DFT results

According to PBEsol, Ti2N2O (Cmc21) (remark: doubtful) has a hole mass (harmonic mean over directions) of 2.010 m_e.
According to PBE, Ga5P4As (R3m) has a hole mass (harmonic mean over directions) of 0.184 m_e.
According to PBE+D3(BJ), a sheet of gallium monosulfide (P63mc) (2 layers) (remark: doubtful) has a hole mass (harmonic mean over directions) of 4.200 m_e.
At the rev-vdW-DF2 level, WMo3Te3S2Se3 (Pm) shows a hole mass (harmonic mean over directions) of 1.328 m_e and an energy of mixing from WMo3S5Se3 and WMo3Te5Se3 in the Pm structure of 15.68 meV/atom.
At the LDA level, TiGeSi2N4O2 (P1) (remark: doubtful) shows a hole mass (harmonic mean over directions) of 1.780 m_e.
According to PBEsol, Cd10Hg2SeSTe10 (P1) (remark: doubtful: the gap is so narrow that the bands may be inverted) has a hole mass (harmonic mean over directions) of 0.085 m_e.
According to LDA, NaLiTa2O6 (Cmmm) has a hole mass (harmonic mean over directions) of 1.691 m_e, a shear modulus (Hill average) of 114.8 GPa, a Young's modulus (Hill average) of 279.2 GPa and a highest zone-centre vibration of the computed cell of 919.4 cm⁻¹.
At the PBEsol level, Mg2Cd6Se4Te3S (Cm) shows a hole mass (harmonic mean over directions) of 0.270 m_e and an energy of mixing from MgCd3Se2Te2 and MgCd3Se2S2 in the Pm structure of 8.148 meV/atom.
At the LDA level, MgGeTi2O6 (R3) shows a hole mass (harmonic mean over directions) of 7.898 m_e.
At the LDA level, a sheet of PtPdSe2S2 (Pc) (1 layer) shows a hole mass (harmonic mean over directions) of 0.893 m_e.
At the PBE level, Tl9SbAs2S9 (P3m1) shows a hole mass (harmonic mean over directions) of 1.063 m_e and an energy of mixing from Tl3AsS3 and Tl3SbS3 in the R3m structure of 1.130 meV/atom.
According to LDA, KYC4 (C2/m) has a hole mass (harmonic mean over directions) of 2.696 m_e.
According to PBE+D4, a sheet of Bi3SbTe6 (Cm) (1 layer) has a hole mass (harmonic mean over directions) of 0.527 m_e.
According to rSCAN, Mg3AsP (Cmme) has a hole mass (harmonic mean over directions) of 0.534 m_e.
At the rev-vdW-DF2 level, a sheet of molybdic oxide-II (P21/m) (1 layer) shows a hole mass (harmonic mean over directions) of 1.194 m_e.
According to PBE+D3(BJ), In2SeS (R3m) has a hole mass (harmonic mean over directions) of 0.209 m_e, a shear modulus (Hill average) of 15.94 GPa, a Young's modulus (Hill average) of 40.28 GPa, an elastic constant C11 of 69.51 GPa and an elastic constant C12 of 22.44 GPa.
At the r²SCAN+D3(BJ) level, 2H-lead diiodide shows a hole mass (harmonic mean over directions) of 1.006 m_e.
At the SCAN level, Ti2GeO6 (C2) (remark: doubtful) shows a hole mass (harmonic mean over directions) of 2.598 m_e.
At the PBEsol level, Ga2AlPAs2 (Cm) shows a hole mass (harmonic mean over directions) of 0.193 m_e, a shear modulus (Hill average) of 44.55 GPa, a Young's modulus (Hill average) of 111.6 GPa, a Poisson's ratio (Hill average) of 0.253 and a Vickers hardness (empirical estimate) of 6.727 GPa.
At the PBE+D4 level, GaAl4Sb5 (Imm2) shows a hole mass (harmonic mean over directions) of 0.154 m_e.
According to PBE+U, Cu3AgO2 (R-3m) (remark: doubtful: it relaxed to a cell whose proportions differ from the given one's by over 8%) has a hole mass (harmonic mean over directions) of 0.704 m_e, a highest zone-centre vibration of the computed cell of 597.0 cm⁻¹ and an energy of mixing from Cu2O and Ag2O in the Pn-3m structure of -11.95 meV/atom.
According to AM05, MgZnCd2O4 (Cmc21) has a hole mass (harmonic mean over directions) of 0.509 m_e.
According to r²SCAN+D3(BJ), Ba4SnPbO8 (Cmmm) (remark: doubtful) has a hole mass (harmonic mean over directions) of 1.846 m_e.
At the TPSS level, Y3BiO4Se2 (Amm2) shows a hole mass (harmonic mean over directions) of 0.672 m_e.